Simulation summary

| Compound | System | Functional | Result |
|---|---|---|---|
| Co(0001) surface, no adsorbates or surface termination groups | reaction SiMe3(NMe2) → SiMe3* + NMe2* (dissociative adsorption), 0.84 nm² surface cell | r2SCAN+rVV10 | ΔZPE_ads before reaction -0.01 eV; zero-point energy correction to the reaction energy from the separated reactants to the product -0.06 eV |
| clean GaN(10-10) surface | reaction GaCl3(g) → GaCl2* + Cl* (dissociative adsorption; GaCl2 goes to the Ga atom and Cl to the N atom) at two top atoms that face each other across a trough (bare Ga and bare N), 1.32 nm² surface cell | r2SCAN+rVV10 | ΔZPE_ads before reaction 0.03 eV |